Simulation summary

surface step Ir(C$_{2}$H$_{4}$)(acac)* → Ir(C$_{2}$H$_{4}$)* + acac* on the Ir(211) surface, acac: acetylacetonate | RPBE//rev-vdW-DF2 (remark: this method puts whole depositions too far uphill) | ΔE$_{r}$ (each adsorbed species calculated separately): -0.93 eV
scission of AlBrCl₃* into AlCl₃* and Br* on γ-TiAl(110) terminated by Al | optB88-vdW//rev-vdW-DF2 (remark: this method puts whole depositions too far uphill) | ΔE$_{r}$ (each adsorbed species calculated separately): -0.35 eV